Relaxed structures from a DFT study of a Ga dangling bond (backed by three N) near the interface of Si3N4 on the polar faces of Al0.25Ga0.75N

They can include metastable forms and reference structures, such as a clean host or a free molecule. Learned potentials proposed many of the starting structures, and made any amorphous part.

A reaction's end (Al20Ga55H21N146Si50), relaxed in r2SCAN:
292
Lattice="11.4786 0 0 -0.4415 11.4701 0 -0.3003 -0.2072 23.7841" pbc="T T T"
H 7.27 10.32 0.018
N 10.196 1.202 0.474
N 0.042 6.632 0.54
N 9.174 4.409 0.68
N 6.989 1.982 0.781
N 3.831 2.717 0.834
N 0.749 3.523 0.838
N 6.089 5.028 0.767
N 2.125 8.9 0.836
N 10.562 9.682 0.817
N 4.303 11.081 0.776
N 1.635 0.418 0.942
N 3.101 5.807 0.942
N 8.303 7.372 0.917
N 5.243 8.044 0.907
N 7.467 10.424 1.003
Ga 8.741 2.499 1.241
Ga 10.139 7.859 1.328
Al 9.249 10.97 1.31
Ga 6.535 0.28 1.422
Ga 3.358 0.895 1.435
Al 0.404 1.68 1.353
Ga 5.688 3.19 1.396
Ga 10.951 4.874 1.399
Ga 7.835 5.573 1.444
Al 4.763 6.271 1.447
Ga 1.791 7.05 1.372
Al 0.839 10.189 1.409
Ga 2.578 4.099 1.455
Ga 6.986 8.634 1.539
Ga 3.901 9.332 1.492
N 9.227 10.938 3.228
N 0.357 1.756 3.269
N 8.789 2.516 3.25
N 10.964 4.847 3.31
N 10.102 7.843 3.289
N 0.86 10.077 3.32
N 6.526 0.207 3.369
N 3.49 0.956 3.382
N 5.661 3.322 3.354
N 2.575 4.058 3.402
N 7.824 5.548 3.366
N 4.824 6.33 3.369
N 1.735 7.113 3.369
N 6.947 8.614 3.447
N 3.896 9.321 3.417
Ga 1.683 0.446 3.917
Ga 10.097 1.243 3.939
Ga 6.997 2.015 3.929
Ga 9.201 4.287 3.95
Al 3.041 5.83 3.923
Ga 10.546 9.65 3.927
Ga 3.902 2.755 3.986
Ga 0.804 3.519 3.964
Al 6.086 5.058 3.972
Ga -0.033 6.61 3.989
Ga 8.332 7.344 3.974
Al 5.215 8.079 4.011
Al 2.136 8.857 3.994
Ga 7.455 10.435 3.966
Ga 4.343 11.145 4.032
N 2.998 5.844 5.848
N 1.693 0.461 5.89
N 10.096 1.228 5.892
N 6.987 1.958 5.901
N 3.895 2.751 5.928
N 0.774 3.544 5.919
N 9.252 4.3 5.899
N 6.106 5.043 5.857
N -0.031 6.559 5.94
N 8.335 7.361 5.91
N 5.191 8.13 5.891
N 2.163 8.853 5.896
N 10.535 9.652 5.879
N 7.422 10.456 5.918
N 4.369 11.13 5.983
Al 6.547 0.214 6.53
Ga 8.761 2.5 6.512
Ga 5.669 3.259 6.533
Ga 2.569 4.052 6.522
Al 10.982 4.802 6.521
Ga 7.873 5.558 6.496
Ga 4.774 6.32 6.517
Al 1.721 7.096 6.491
Ga 10.113 7.874 6.53
Ga 6.976 8.644 6.503
Al 3.893 9.366 6.523
Ga 0.831 10.146 6.548
Ga 9.211 10.916 6.541
Ga 3.453 0.964 6.562
Ga 0.384 1.738 6.557
N 6.537 0.216 8.434
N 10.992 4.791 8.417
N 7.827 5.554 8.432
N 1.726 7.096 8.38
N 6.945 8.626 8.447
N 3.922 9.329 8.412
N 3.422 1.002 8.525
N 0.418 1.7 8.529
N 8.758 2.502 8.454
N 5.631 3.284 8.491
N 2.611 4.007 8.484
N 4.827 6.315 8.476
N 10.106 7.911 8.472
N 0.846 10.192 8.522
N 9.212 10.915 8.493
Ga 9.199 4.312 9.029
Ga -0.039 6.603 9.027
Ga 8.315 7.36 9.014
Al 5.222 8.091 9.029
Ga 10.087 1.235 9.11
Ga 6.981 1.998 9.092
Al 3.898 2.757 9.103
Ga 0.842 3.517 9.133
Al 6.107 5.033 9.05
Ga 3.021 5.815 9.09
Ga 2.154 8.857 9.113
Ga 7.428 10.408 9.083
Ga 4.309 11.134 9.065
Al 1.718 0.454 9.169
Ga 10.559 9.693 9.189
N 6.128 5.001 10.944
N -0.017 6.643 10.949
N 8.343 7.381 10.923
N 5.21 8.087 10.916
N 3.902 2.765 11.003
N 9.194 4.313 10.952
N 2.964 5.842 11.038
N 7.43 10.411 11.045
N 4.263 11.049 11.006
N 1.687 0.454 11.095
N 10.068 1.296 11.054
N 7.039 1.981 11.064
N 0.818 3.495 11.133
N 2.179 8.806 11.081
N 10.558 9.755 11.209
Ga 10.966 4.867 11.527
Ga 6.464 0.167 11.59
Al 8.786 2.579 11.579
Ga 5.669 3.23 11.632
Ga 7.86 5.621 11.583
Ga 4.783 6.273 11.557
Ga 10.098 7.901 11.603
Ga 6.983 8.596 11.563
Al 3.928 9.268 11.607
Ga 3.476 0.969 11.711
Al 0.352 1.707 11.655
Al 1.669 7.071 11.677
Ga 2.604 4.058 11.784
Ga 9.13 11.025 11.757
Ga 0.943 10.117 11.869
H 0.228 1.507 13.232
H 3.725 1.126 13.29
N 6.092 0.008 13.422
N 8.941 2.946 13.386
N 10.791 5.202 13.454
N 8.073 5.771 13.499
N 5.005 6.111 13.455
N 1.393 7.152 13.549
N 9.991 7.819 13.496
N 6.978 8.284 13.45
N 4.056 8.694 13.557
N 5.574 3.144 13.727
N 2.951 4.277 13.658
N 9.02 -0.003 13.803
N 1.572 9.832 13.816
H 6.547 3.393 13.943
H -0.018 4.535 13.872
Si 9.146 4.566 13.935
Si 8.393 7.416 14.007
Si 5.487 7.62 14.044
H 4.259 9.629 13.95
Si -0.215 6.842 14.117
Si 4.554 4.657 14.212
H 0.442 2.651 14.295
Si 2.381 8.344 14.317
Si 5.601 1.343 14.447
H 9.319 10.971 14.354
Si 6.955 11.183 14.485
Si 8.837 1.721 14.566
N 0.549 3.39 15.004
N 7.258 1.385 15.145
Si 2.171 3.9 15.12
Si 0.893 10.605 15.11
N 1.523 0.807 15.377
N 10.667 10.649 15.533
N 9.2 4.321 15.604
N 3.368 2.74 15.709
N 8.462 7.858 15.715
N 4.656 0.465 15.771
N 10.092 1.837 15.77
N 5.686 7.656 15.756
N 6.586 10.178 15.79
N 4.707 4.838 15.945
N -0.385 6.793 15.87
Si 10.614 3.458 16.029
N 2.804 8.047 16.007
Si -0.103 0.809 16.137
Si 3.02 1.179 16.144
H 9.039 5.113 16.21
N 1.948 5.255 16.247
Si 7.033 8.59 16.297
Si 4.368 7.93 16.749
Si 4.537 3.347 16.84
Si 9.803 7.586 16.75
N 1.281 10.023 16.752
Si 5.266 10.866 16.779
H 6.423 2.068 16.927
Si 0.498 5.753 17.006
Si 3.441 5.396 17.054
Si -0.37 10.199 17.153
N 4.242 9.577 17.387
N 11.071 4.21 17.47
Si 2.506 9.166 17.454
N 5.696 2.369 17.583
H 6.809 6.047 17.694
N 2.592 1.353 17.792
N 10.296 8.917 17.795
N -0.148 0.317 17.863
N 9.396 6.435 17.944
N 6.852 0.123 18.033
N 4.052 6.703 17.954
N 7.081 8.768 18.01
N 3.491 4.007 18.055
H 2.032 0.617 18.196
N 0.605 6.748 18.444
H 8.749 2.138 18.494
Si 7.926 5.993 18.651
Si 7.369 10.361 18.737
Si 2.667 2.735 18.794
Si 10.059 3.887 18.909
Si 5.915 1.28 19.011
N 9.64 2.206 18.981
N 8.353 4.429 19.198
Si 10.566 6.512 19.227
N 2.105 8.85 19.192
Si 10.358 0.685 19.278
N 8.975 10.672 19.364
Si 10.108 9.297 19.498
Si 6.499 8.126 19.575
Si 4.271 6.28 19.677
N 4.976 -0.059 19.812
N 1.292 3.028 19.823
Si 1.603 7.269 19.796
N 10.927 4.979 19.935
N 3.805 2.307 19.984
N 5.423 4.906 20.02
N 2.562 5.861 20.132
N 7.497 6.863 20.104
N 4.891 7.925 20.128
N 6.396 2.48 20.233
N 9.899 7.771 20.174
N 6.637 9.755 20.176
Si 7.108 4.047 20.296
N 2.139 0.32 20.367
Si 1.716 10.065 20.437
Si 1.122 4.655 20.471
N -0.03 9.89 20.453
Si 4.891 3.374 20.613
Si 3.771 0.745 20.652
Si 4.779 9.739 20.659
Si 1.124 1.598 20.91
N 10.984 0.937 20.999
H -0.391 10.703 20.97
Si 8.694 7.375 21.325
N 0.704 7.371 21.419
H 0.163 8.235 21.377
N 3.136 9.879 21.532
Si 7.259 10.096 21.774
N 8.364 0.286 22.015
N 7.346 4.324 22.036
N 0.773 4.83 22.185
N 9.546 6.031 22.218
N 8.207 8.749 22.178
H 7.56 0.831 22.349
N 4.07 0.944 22.332
N 4.506 3.651 22.27
N 5.529 10.15 22.264
Si 9.804 1.258 22.374
N 1.665 2.298 22.396
N 10.106 3.038 22.379
H 5.473 6.145 22.395
Si -0.163 6.244 22.503
Si 8.956 4.407 22.689
Si 5.763 4.754 22.797
Si 4.048 10.83 22.811
Si 3.421 2.416 22.898
Si 0.368 3.352 22.898
H 1.9 8.672 23.599
H 10.208 9.451 23.576
H 7.945 7.323 23.69
H 4.972 7.895 23.67

A reaction's end (Al20Ga55H21N146Si50), relaxed in r2SCAN:
292
Lattice="11.4786 0 0 -0.4415 11.4701 0 -0.3003 -0.2072 23.7841" pbc="T T T"
H 7.29 10.33 0.021
N 10.198 1.199 0.478
N 0.041 6.632 0.539
N 9.172 4.405 0.677
N 6.993 1.981 0.774
N 3.835 2.717 0.83
N 0.749 3.522 0.84
N 6.09 5.025 0.756
N 2.128 8.901 0.836
N 10.566 9.684 0.819
N 4.305 11.082 0.778
N 1.639 0.42 0.938
N 3.103 5.808 0.933
N 8.307 7.373 0.917
N 5.247 8.045 0.904
N 7.473 10.427 1.008
Ga 8.741 2.499 1.248
Ga 10.143 7.862 1.333
Al 9.255 10.97 1.32
Ga 6.539 0.281 1.425
Ga 3.36 0.897 1.441
Al 0.408 1.68 1.358
Ga 5.692 3.189 1.396
Ga 10.95 4.873 1.4
Ga 7.836 5.574 1.44
Al 4.765 6.271 1.442
Ga 1.794 7.052 1.371
Al 0.844 10.192 1.412
Ga 2.582 4.102 1.454
Ga 6.99 8.635 1.54
Ga 3.904 9.332 1.495
N 9.237 10.945 3.234
N 0.366 1.761 3.271
N 8.797 2.521 3.251
N 10.971 4.853 3.309
N 10.111 7.851 3.289
N 0.869 10.085 3.321
N 6.534 0.214 3.369
N 3.497 0.963 3.382
N 5.669 3.328 3.35
N 2.582 4.065 3.399
N 7.831 5.554 3.362
N 4.83 6.335 3.363
N 1.743 7.121 3.366
N 6.955 8.621 3.446
N 3.903 9.328 3.417
Ga 1.691 0.453 3.926
Ga 10.107 1.25 3.947
Ga 7.004 2.021 3.934
Al 3.048 5.837 3.924
Ga 10.558 9.658 3.934
Ga 3.91 2.763 3.987
Ga 0.812 3.524 3.969
Ga 9.208 4.294 3.951
Al 6.094 5.065 3.971
Ga -0.025 6.617 3.991
Ga 8.341 7.351 3.972
Al 5.223 8.086 4.01
Al 2.143 8.865 3.997
Ga 7.463 10.442 3.969
Ga 4.35 11.152 4.034
N 3.007 5.857 5.846
N 1.706 0.474 5.894
N 10.112 1.242 5.897
N 6.999 1.97 5.9
N 3.907 2.765 5.926
N 0.786 3.554 5.922
N 9.264 4.311 5.898
N 6.117 5.056 5.854
N -0.02 6.571 5.94
N 8.35 7.374 5.905
N 5.201 8.143 5.886
N 2.172 8.868 5.898
N 10.553 9.666 5.884
N 7.435 10.469 5.918
N 4.38 11.143 5.981
Al 6.558 0.226 6.531
Ga 8.774 2.511 6.516
Ga 5.68 3.272 6.537
Ga 2.581 4.064 6.527
Al 10.994 4.814 6.523
Ga 7.887 5.572 6.492
Ga 4.783 6.334 6.513
Al 1.731 7.11 6.493
Ga 10.127 7.889 6.533
Ga 6.989 8.655 6.498
Al 3.904 9.38 6.523
Ga 9.226 10.93 6.543
Ga 3.465 0.981 6.568
Ga 0.402 1.748 6.573
Ga 0.847 10.166 6.566
N 6.552 0.229 8.431
N 11.005 4.808 8.418
N 7.846 5.574 8.424
N 1.737 7.116 8.381
N 6.961 8.639 8.438
N 3.934 9.347 8.409
N 3.441 1.027 8.521
N 0.443 1.713 8.546
N 8.774 2.516 8.457
N 5.648 3.302 8.492
N 2.625 4.025 8.484
N 4.838 6.336 8.466
N 10.124 7.934 8.473
N 0.87 10.225 8.543
N 9.233 10.933 8.491
Ga 9.213 4.328 9.027
Al 6.124 5.058 9.036
Ga -0.026 6.621 9.03
Ga 8.333 7.38 9.014
Al 5.237 8.111 9.022
Ga 10.109 1.252 9.117
Ga 6.994 2.01 9.095
Al 3.913 2.773 9.118
Ga 0.856 3.536 9.138
Ga 3.033 5.833 9.088
Ga 2.169 8.877 9.117
Ga 7.448 10.421 9.069
Ga 4.315 11.159 9.07
Al 1.763 0.485 9.22
Ga 10.581 9.717 9.197
N 9.204 4.331 10.949
N 6.153 5.049 10.918
N 8.366 7.408 10.923
N 5.23 8.108 10.907
N 3.921 2.809 11.006
N 2.974 5.87 11.033
N -0.007 6.664 10.953
N 7.466 10.415 11.023
N 4.275 11.064 10.991
N 10.09 1.316 11.061
N 7.048 1.986 11.069
N 0.827 3.52 11.133
N 2.192 8.829 11.086
N 1.759 0.507 11.162
N 10.585 9.785 11.22
Ga 10.975 4.886 11.526
Ga 4.795 6.299 11.541
Ga 6.482 0.143 11.552
Al 8.795 2.594 11.575
Ga 5.693 3.288 11.606
Ga 7.877 5.647 11.572
Ga 10.117 7.931 11.607
Ga 6.998 8.615 11.564
Al 3.947 9.292 11.586
Al 0.38 1.731 11.67
Al 1.68 7.094 11.676
Ga 2.616 4.078 11.768
Ga 9.143 11.047 11.756
Ga 3.604 1.038 11.934
Ga 0.981 10.167 11.864
H 0.203 1.545 13.243
N 8.925 2.968 13.381
N 4.985 6.141 13.443
N 5.613 11.289 13.368
N 10.789 5.216 13.454
N 8.074 5.794 13.49
N 9.996 7.838 13.502
N 6.979 8.296 13.454
N 4.053 8.69 13.547
N 5.588 3.268 13.631
N 1.391 7.173 13.551
N 2.933 4.291 13.652
N 8.962 0.016 13.81
N 1.594 9.86 13.847
H 6.544 3.469 13.936
H -0.028 4.543 13.873
Si 9.136 4.583 13.928
H 4.312 9.64 13.858
Si 8.396 7.432 14.003
Si 5.486 7.632 14.034
Si 5.361 1.316 14.058
Si -0.216 6.852 14.117
Si 4.55 4.676 14.172
H 0.402 2.648 14.281
Si 2.386 8.354 14.315
H 9.254 10.986 14.353
Si 8.729 1.739 14.541
Si 6.879 11.196 14.479
N 7.094 1.399 15
N 0.517 3.376 15.003
Si 2.143 3.893 15.097
Si 0.833 10.587 15.12
H 3.732 10.959 15.156
N 1.413 0.8 15.374
N 9.179 4.337 15.598
N 10.614 10.603 15.557
N 4.487 0.278 15.734
N 3.325 2.694 15.676
N 8.46 7.863 15.718
N 9.998 1.833 15.77
N 5.677 7.65 15.754
N 6.559 10.18 15.804
N 4.691 4.795 15.921
N -0.388 6.792 15.874
Si 10.575 3.446 16.019
N 2.798 8.056 16.011
Si -0.216 0.781 16.132
Si 2.864 1.188 16.168
H 9.034 5.134 16.203
N 1.938 5.234 16.247
Si 7.026 8.583 16.293
H 6.314 1.925 16.816
Si 4.501 3.294 16.788
Si 9.8 7.583 16.753
Si 4.359 7.902 16.753
N 1.27 10.035 16.768
Si 5.288 10.804 16.855
Si 3.441 5.361 17.042
Si 0.485 5.734 17.004
Si -0.385 10.19 17.178
N 4.238 9.536 17.423
N 5.581 2.194 17.486
N 11.048 4.19 17.464
Si 2.488 9.15 17.461
H 6.799 6.046 17.687
N 2.499 1.358 17.808
N 10.296 8.901 17.819
N -0.199 0.308 17.864
N 9.388 6.43 17.942
N 4.045 6.669 17.945
N 3.494 3.967 18.032
N 7.072 8.757 18.012
N 6.856 0.098 18.052
H 1.912 0.642 18.21
N 0.596 6.726 18.445
H 8.733 2.126 18.504
Si 7.917 5.986 18.642
Si 2.646 2.733 18.803
Si 7.375 10.334 18.758
Si 10.045 3.873 18.906
Si 5.882 1.252 18.996
N 9.617 2.194 19.003
N 8.339 4.418 19.18
Si 10.555 6.498 19.227
N 2.088 8.834 19.197
Si 10.336 0.675 19.299
N 8.968 10.652 19.392
Si 10.103 9.278 19.519
Si 6.486 8.106 19.577
Si 4.26 6.262 19.671
N 4.957 -0.084 19.804
N 1.282 3.022 19.836
Si 1.592 7.25 19.797
N 10.911 4.963 19.934
N 3.799 2.282 19.967
N 5.412 4.894 20.005
N 2.553 5.841 20.127
N 7.488 6.846 20.102
N 4.876 7.907 20.123
N 6.38 2.475 20.174
N 9.892 7.752 20.183
N 6.625 9.733 20.183
Si 7.1 4.036 20.28
N 2.124 0.306 20.372
Si 1.705 10.05 20.446
Si 1.105 4.645 20.476
N -0.039 9.875 20.473
Si 4.879 3.361 20.593
Si 3.758 0.726 20.652
Si 4.766 9.719 20.665
Si 1.114 1.586 20.92
N 10.975 0.923 21.008
H -0.398 10.692 20.984
Si 8.683 7.355 21.329
N 0.7 7.355 21.418
H 0.161 8.22 21.378
N 3.126 9.867 21.536
Si 7.25 10.078 21.781
N 8.357 0.269 22.027
N 7.342 4.298 22.021
N 0.763 4.822 22.188
N 9.537 6.016 22.221
N 8.194 8.73 22.18
N 4.066 0.934 22.326
N 4.505 3.635 22.253
N 5.518 10.136 22.264
H 7.559 0.804 22.392
Si 9.798 1.247 22.388
N 1.662 2.289 22.4
N 10.103 3.026 22.381
H 5.474 6.128 22.377
Si -0.171 6.235 22.508
Si 8.951 4.391 22.686
Si 5.762 4.739 22.787
Si 4.042 10.823 22.816
Si 3.419 2.407 22.896
Si 0.364 3.343 22.903
H 1.904 8.675 23.599
H 10.216 9.456 23.579
H 7.951 7.33 23.691
H 4.977 7.9 23.667

A reaction's end (Al20Ga55H21N146Si50), relaxed in HSE06:
292
Lattice="11.4786 0 0 -0.4415 11.4701 0 -0.3003 -0.2072 23.7841" pbc="T T T"
H 7.296 10.317 0.021
N 10.198 1.203 0.474
N 0.04 6.633 0.534
N 9.174 4.41 0.678
N 6.992 1.981 0.801
N 3.832 2.716 0.831
N 0.751 3.524 0.836
N 6.09 5.028 0.764
N 2.124 8.902 0.846
N 10.563 9.683 0.828
N 4.305 11.077 0.77
N 8.306 7.374 0.92
N 5.245 8.043 0.915
N 1.637 0.417 0.958
N 3.1 5.808 0.963
N 7.472 10.422 1.007
Ga 8.744 2.499 1.243
Ga 10.141 7.859 1.334
Al 9.252 10.971 1.319
Ga 6.538 0.275 1.423
Ga 3.363 0.895 1.435
Al 0.406 1.68 1.356
Ga 5.688 3.192 1.397
Ga 10.952 4.874 1.393
Ga 7.834 5.575 1.442
Ga 1.788 7.052 1.374
Al 0.839 10.191 1.424
Ga 2.579 4.096 1.457
Al 4.764 6.269 1.454
Ga 6.988 8.632 1.545
Ga 3.901 9.331 1.496
N 9.228 10.938 3.237
N 0.358 1.757 3.272
N 8.793 2.516 3.252
N 10.964 4.848 3.307
N 10.103 7.842 3.294
N 0.861 10.077 3.331
N 6.527 0.205 3.371
N 3.494 0.956 3.382
N 5.662 3.322 3.356
N 2.575 4.055 3.404
N 7.826 5.548 3.365
N 4.827 6.329 3.375
N 1.733 7.114 3.371
N 3.898 9.322 3.421
N 6.949 8.614 3.453
Ga 1.687 0.448 3.916
Ga 10.098 1.243 3.942
Ga 6.998 2.014 3.927
Al 3.042 5.83 3.919
Ga 10.547 9.648 3.932
Ga 3.904 2.756 3.988
Ga 0.803 3.522 3.964
Ga 9.203 4.287 3.95
Al 6.089 5.056 3.974
Ga -0.033 6.608 3.993
Ga 8.331 7.342 3.978
Al 5.216 8.079 4.015
Al 2.139 8.854 3.998
Ga 7.454 10.435 3.97
Ga 4.345 11.144 4.035
N 2.999 5.843 5.848
N 1.694 0.461 5.891
N 10.097 1.227 5.894
N 6.988 1.958 5.9
N 3.895 2.75 5.93
N 0.775 3.544 5.919
N 9.252 4.3 5.9
N 6.108 5.042 5.86
N -0.031 6.558 5.942
N 8.336 7.36 5.914
N 5.193 8.129 5.894
N 2.164 8.852 5.899
N 10.536 9.651 5.883
N 7.423 10.455 5.922
N 4.369 11.129 5.986
Al 6.548 0.213 6.531
Ga 8.762 2.498 6.512
Ga 5.669 3.258 6.532
Ga 2.569 4.051 6.521
Al 10.983 4.801 6.523
Ga 7.874 5.557 6.498
Ga 4.774 6.319 6.515
Al 1.722 7.093 6.491
Ga 10.113 7.873 6.534
Ga 6.976 8.644 6.505
Al 3.895 9.364 6.523
Ga 0.832 10.146 6.547
Ga 9.211 10.916 6.543
Ga 3.453 0.964 6.563
Ga 0.386 1.737 6.556
N 6.538 0.215 8.436
N 10.992 4.789 8.419
N 7.827 5.552 8.433
N 1.726 7.094 8.381
N 6.946 8.625 8.449
N 3.923 9.328 8.414
N 3.424 0.999 8.525
N 0.417 1.699 8.527
N 8.758 2.5 8.454
N 5.632 3.282 8.49
N 2.611 4.007 8.482
N 4.827 6.314 8.474
N 10.106 7.909 8.475
N 0.846 10.189 8.52
N 9.212 10.913 8.495
Ga 9.199 4.309 9.029
Ga -0.038 6.601 9.025
Ga 8.314 7.358 9.017
Al 5.223 8.088 9.029
Ga 10.088 1.234 9.108
Ga 6.981 1.998 9.091
Al 3.898 2.757 9.102
Ga 0.844 3.514 9.13
Al 6.107 5.031 9.051
Ga 3.022 5.813 9.09
Ga 2.154 8.856 9.109
Ga 7.427 10.407 9.085
Ga 4.311 11.132 9.064
Al 1.718 0.452 9.167
Ga 10.56 9.692 9.191
N 6.128 4.999 10.945
N -0.019 6.64 10.949
N 8.342 7.379 10.925
N 5.211 8.083 10.917
N 3.902 2.764 11.002
N 9.195 4.311 10.953
N 2.964 5.84 11.037
N 7.43 10.409 11.049
N 4.265 11.045 11.005
N 1.687 0.45 11.09
N 10.068 1.294 11.052
N 7.038 1.979 11.062
N 0.82 3.496 11.127
N 2.177 8.805 11.077
N 10.557 9.753 11.21
Ga 10.968 4.863 11.526
Ga 6.465 0.166 11.593
Al 0.353 1.707 11.646
Al 8.786 2.577 11.577
Ga 5.669 3.227 11.629
Ga 7.86 5.617 11.582
Ga 4.782 6.269 11.558
Ga 10.097 7.897 11.604
Ga 6.982 8.593 11.565
Al 3.926 9.262 11.601
Ga 3.476 0.965 11.703
Al 1.668 7.07 11.676
Ga 2.603 4.056 11.782
Ga 9.131 11.025 11.754
Ga 0.942 10.115 11.866
H 0.237 1.509 13.225
H 3.714 1.121 13.287
N 6.096 0.022 13.426
N 8.942 2.944 13.384
N 10.795 5.197 13.454
N 8.076 5.765 13.496
N 5.008 6.101 13.456
N 1.386 7.155 13.548
N 9.985 7.81 13.496
N 6.974 8.273 13.452
N 4.053 8.685 13.554
N 5.57 3.138 13.733
N 2.948 4.278 13.659
N 9.019 0.004 13.809
N 1.57 9.831 13.815
H 6.54 3.392 13.946
H -0.019 4.533 13.877
Si 9.152 4.563 13.929
H 4.259 9.618 13.945
Si 8.39 7.407 14.008
Si 5.484 7.611 14.042
Si -0.22 6.838 14.115
Si 4.548 4.65 14.216
H 0.45 2.649 14.307
Si 2.378 8.346 14.314
H 9.317 10.983 14.361
Si 5.608 1.352 14.454
Si 6.955 11.195 14.49
Si 8.841 1.726 14.568
N 0.554 3.39 15.01
Si 2.173 3.907 15.126
Si 0.897 10.605 15.111
N 7.262 1.39 15.151
N 1.527 0.806 15.381
N 10.673 10.655 15.532
N 9.204 4.316 15.596
N 3.368 2.746 15.708
N 8.458 7.854 15.714
N 4.659 0.477 15.771
N 10.101 1.839 15.767
N 5.683 7.657 15.753
N 6.585 10.182 15.789
N 4.697 4.839 15.948
N -0.392 6.789 15.867
Si 10.617 3.46 16.026
N 2.804 8.049 16.006
Si -0.096 0.811 16.136
Si 3.024 1.185 16.145
H 9.04 5.106 16.204
N 1.941 5.255 16.254
Si 7.029 8.591 16.29
Si 9.801 7.583 16.748
Si 4.368 7.934 16.746
N 1.28 10.024 16.749
Si 4.53 3.349 16.843
Si 5.266 10.87 16.777
H 6.41 2.06 16.926
Si 0.486 5.753 17.006
Si 3.434 5.399 17.056
Si -0.37 10.201 17.151
Si 2.506 9.164 17.446
N 4.238 9.581 17.376
N 11.064 4.217 17.468
N 5.685 2.364 17.581
H 6.808 6.055 17.698
N 2.589 1.362 17.789
N 10.294 8.917 17.788
N -0.147 0.317 17.86
N 9.399 6.434 17.944
N 6.839 0.126 18.033
N 4.048 6.708 17.952
N 7.076 8.773 18.006
N 3.492 4.011 18.062
H 2.029 0.627 18.191
N 0.6 6.75 18.439
H 8.742 2.148 18.528
Si 7.928 5.997 18.652
Si 7.363 10.365 18.73
Si 2.672 2.736 18.798
Si 10.06 3.895 18.906
Si 5.9 1.286 19.01
N 9.649 2.213 18.979
N 8.354 4.434 19.201
Si 10.566 6.518 19.228
N 2.107 8.849 19.184
Si 10.362 0.688 19.276
N 8.973 10.677 19.353
Si 10.104 9.301 19.487
Si 6.498 8.129 19.568
Si 4.269 6.284 19.671
N 4.978 -0.059 19.811
N 1.3 3.035 19.827
Si 1.599 7.269 19.786
N 10.93 4.983 19.933
N 3.813 2.299 19.98
N 5.42 4.911 20.029
N 2.56 5.866 20.126
N 7.495 6.866 20.101
N 4.891 7.931 20.12
N 6.395 2.49 20.225
N 9.893 7.779 20.17
N 6.637 9.758 20.17
Si 7.103 4.06 20.295
N 2.136 0.323 20.359
N -0.028 9.894 20.436
Si 1.716 10.067 20.422
Si 1.124 4.663 20.469
Si 4.893 3.372 20.613
Si 3.769 0.736 20.654
Si 4.782 9.745 20.651
Si 1.127 1.604 20.906
N 10.987 0.938 20.998
H -0.386 10.705 20.953
Si 8.689 7.377 21.32
H 0.146 8.224 21.349
N 0.693 7.365 21.399
N 3.139 9.893 21.517
Si 7.26 10.093 21.768
N 8.373 0.277 22.021
N 7.345 4.327 22.034
N 0.771 4.831 22.183
N 9.542 6.032 22.213
N 8.196 8.744 22.177
H 7.568 0.826 22.339
N 4.065 0.943 22.332
N 4.506 3.646 22.269
N 5.529 10.152 22.254
Si 9.81 1.256 22.377
N 1.665 2.299 22.395
N 10.107 3.035 22.383
H 5.46 6.141 22.394
Si -0.17 6.241 22.493
Si 8.956 4.407 22.688
Si 5.761 4.751 22.793
Si 4.05 10.83 22.804
Si 3.419 2.414 22.895
Si 0.366 3.351 22.896
H 1.892 8.683 23.61
H 10.215 9.458 23.59
H 7.952 7.331 23.694
H 4.975 7.887 23.681
